Formula  Case  Theory  Remark  Result
AlCp adsorbed on Al-terminated D023-ZrAl3(110)  -  detailed balance with unit sticking on RPBE//rev-vdW-DF2  the same calculation in rev-vdW-DF2 missed its lab check on binding energies  log10 of the rate constant for desorption in s⁻¹ at 200 °C 4.3; log10 of the rate constant for desorption in s⁻¹ at 300 °C 6.3; log10 of the rate constant for desorption in s⁻¹ at 400 °C 7.7
Al(CH3CH(CH2)CH3)2(EtCp) adsorbed on Al-terminated Ni2Al3(10-11)  -  detailed balance with unit sticking on optB88-vdW//rev-vdW-DF2  the same calculation in rev-vdW-DF2 missed its lab check on binding energies; an adsorbate's ring lies on the surface, and has nearly left its metal  log10 of the rate constant for desorption in s⁻¹ at 200 °C -4.5; log10 of the rate constant for desorption in s⁻¹ at 300 °C -0.2; log10 of the rate constant for desorption in s⁻¹ at 400 °C 2.7
Ru(EtCp)2 adsorbed on Al/Ru-terminated RuAl(110)  -  detailed balance with unit sticking on r2SCAN+rVV10//rev-vdW-DF2  the same calculation in rev-vdW-DF2 missed its lab check on binding energies; the slab's lower magnetic state isn't used  log10 of the rate constant for desorption in s⁻¹ at 200 °C 1.9; log10 of the rate constant for desorption in s⁻¹ at 300 °C 4.7; log10 of the rate constant for desorption in s⁻¹ at 400 °C 6.6
AlH2(iPr-amd) adsorbed on Al-terminated θ-CuAl2(001)  iPr-amd: N,N'-diisopropylacetamidinate  detailed balance with unit sticking on r2SCAN+rVV10//rev-vdW-DF2  the same calculation in rev-vdW-DF2 missed its lab check on binding energies  log10 of the rate constant for desorption in s⁻¹ at 200 °C -2.0; log10 of the rate constant for desorption in s⁻¹ at 300 °C 2.1
Al(C2H5)Cl2 adsorbed on the (100) facet of NiAl with Al as the terminating layer  -  detailed balance with unit sticking on optB88-vdW//rev-vdW-DF2  the same calculation in rev-vdW-DF2 missed its lab check on binding energies  log10 of the rate constant for desorption in s⁻¹ at 200 °C -10.4; log10 of the rate constant for desorption in s⁻¹ at 300 °C -5.6; log10 of the rate constant for desorption in s⁻¹ at 400 °C -2.2
CHCOH adsorbate on Rh(100)  -  detailed balance with unit sticking on r2SCAN+rVV10//rev-vdW-DF2  the same calculation in rev-vdW-DF2 missed its lab check on binding energies  log10 of the rate constant for desorption in s⁻¹ at 200 °C -27.6; log10 of the rate constant for desorption in s⁻¹ at 300 °C -19.7; log10 of the rate constant for desorption in s⁻¹ at 400 °C -14.1
ring fragment cyclo[C(CHCH3)CHCHCHCH] on Ni/Si-terminated NiSi(010), axes b < a < c  -  detailed balance with unit sticking on optB88-vdW//rev-vdW-DF2  the same calculation in rev-vdW-DF2 missed its lab check on binding energies  log10 of the rate constant for desorption in s⁻¹ at 200 °C -11.8; log10 of the rate constant for desorption in s⁻¹ at 300 °C -6.3; log10 of the rate constant for desorption in s⁻¹ at 400 °C -2.5
SiH3Br bound to the Si-terminated (210) face of HfSi (unit cell with b < c < a)  -  detailed balance with unit sticking on RPBE//rev-vdW-DF2  the same calculation in rev-vdW-DF2 missed its lab check on binding energies; some starts fell apart, so it may be short-lived  log10 of the rate constant for desorption in s⁻¹ at 200 °C 8.2; log10 of the rate constant for desorption in s⁻¹ at 300 °C 9.7; log10 of the rate constant for desorption in s⁻¹ at 400 °C 10.7
SiH3I adsorbed on the (010) surface of ScSi with mixed Sc/Si termination (lattice parameters c < a < b)  -  detailed balance with unit sticking on RPBE//rev-vdW-DF2  the same calculation in rev-vdW-DF2 missed its lab check on binding energies; a pose with a barely broken bond is lower; some starts fell apart, so it may be short-lived  log10 of the rate constant for desorption in s⁻¹ at 200 °C 5.5; log10 of the rate constant for desorption in s⁻¹ at 300 °C 7.4; log10 of the rate constant for desorption in s⁻¹ at 400 °C 8.6
cyclo[CHCHCHCHCHCHCHCH]/η2-CuAl(001), Al/Cu termination, axes b < c < a  -  detailed balance with unit sticking on RPBE//rev-vdW-DF2  the same calculation in rev-vdW-DF2 missed its lab check on binding energies  log10 of the rate constant for desorption in s⁻¹ at 200 °C 6.2; log10 of the rate constant for desorption in s⁻¹ at 300 °C 8.2; log10 of the rate constant for desorption in s⁻¹ at 400 °C 9.6
CH2CHNH2 adsorbate on the Co/Si-terminated CoSi2(110) facet  -  detailed balance with unit sticking on rev-vdW-DF2  this method missed its lab check on binding energies  log10 of the rate constant for desorption in s⁻¹ at 200 °C 2.9; log10 of the rate constant for desorption in s⁻¹ at 300 °C 5.6; log10 of the rate constant for desorption in s⁻¹ at 400 °C 7.5
SiF2 adsorbed on Pt(111)  -  detailed balance with unit sticking on rev-vdW-DF2  this method missed its lab check on binding energies  log10 of the rate constant for desorption in s⁻¹ at 200 °C -17.3; log10 of the rate constant for desorption in s⁻¹ at 300 °C -11.3; log10 of the rate constant for desorption in s⁻¹ at 400 °C -7.2
Ti(N(CH3)2)4 adsorbed on Si/Ti-terminated Ti5Si3(0001)  -  detailed balance with unit sticking on rev-vdW-DF2  this method missed its lab check on binding energies  log10 of the rate constant for desorption in s⁻¹ at 200 °C -10.6; log10 of the rate constant for desorption in s⁻¹ at 300 °C -4.8; log10 of the rate constant for desorption in s⁻¹ at 400 °C -0.7
Si2Cl6 on (131)-oriented C54 TiSi2 with a mixed Si/Ti terminating layer (crystal axes chosen so that a < b < c)  -  detailed balance with unit sticking on rev-vdW-DF2  this method missed its lab check on binding energies  log10 of the rate constant for desorption in s⁻¹ at 200 °C 5.4; log10 of the rate constant for desorption in s⁻¹ at 300 °C 7.4; log10 of the rate constant for desorption in s⁻¹ at 400 °C 8.7